Formula	Symmetry	Theory	Specific isochoric heat capacity c_v at T = 298 K [J g⁻¹ K⁻¹]
C₁₄H₁₀Li₂O₆	P2₁/c, No. 14	r2SCAN+rVV10	1.15